compound; symmetry; functional; result
In₂Ga₂SeTe₃; Fmm2; PET-MAD-S 1.6 (machine-learned potential); atomic volume 29.8 Å^3/atom
CuAlBr4; I-4; AM05; "elastic stiffness c33 18.03 GPa; elastic stiffness c44 10.02 GPa; Poisson's ratio (Voigt–Reuss–Hill average) 0.199; aggregate compressional wave velocity VP 2.083 km s⁻¹; vt (polycrystal) 1.277 km s⁻¹; ΘD (elastic) 134.9 K"
Au₃Ag₆In₂; C2/m; PBEsol; DOS near EF (about ±0.4 eV) 0.277 states/eV per atom
C₄₆H₄₄N₆O₂; P1̄; rVV10; computed band gap 0.83 eV